{"compound": "NaCl-type cesium iodide", "system": "(001) facet, d_slab = 7.8 Å", "method": "DFT (r2SCAN)", "ionization potential [eV]": 5.67, "measured": "CsI (Pm-3m): ionisation energy 6.45 eV (photoelectric threshold)"}
{"compound": "CoCu", "space_group": "P6̄m2, no. 187", "system": "(112̄0) facet, d_slab = 7.4 Å", "method": "DFT (PBE)", "computed band gap [eV]": 0.00}
{"compound": "zincblende aluminum phosphide", "space_group": "F4̄3m, no. 216", "system": "arsenic-for-phosphorus substitution (As_P), 1 of 27 replaced", "method": "PBE0", "computed widest gap near the Fermi level [eV]": 3.157, "computed gap between filled and empty levels [eV]": 3.157, "measured": "undoped AlP (zinc blende, F-43m): band gap 2.43 eV (298 K)"}
{"compound": "LaAlGe", "space_group": "I41md", "system": "(110) surface, 7.6 Å film", "method": "DFT (LDA)", "mean distance to the nearest neighbour [Å]": 2.662, "distance between the film's outermost nuclei [Å]": 5.949, "shortest distance between two atoms [Å]": 2.435}